Simulation summary

InGaZnO4 (amorphous), Ga atom (bonded to 4 O; 3.46 Å from the defect) at an O vacancy (charge +2; the missing O was bonded to 1 Ga and 2 Zn; nearest metals Zn at 2.2 Å, Ga at 2.5 Å, Zn at 2.8 Å, Ga at 3.1 Å and Ga at 3.5 Å) by r2SCAN (remark: not checked against measurements; a learned potential made the glass; without the cell's charged background, about 0.2 eV higher per unit of positive charge; with the core hole its sign may differ) => Ga 1s BE shift (initial state only) vs. mean Ga BE of the defect-free film -0.09 eV, Ga 1s binding energy shift without final-state effects, relative to the same atom in the absence of the defect 0.11 eV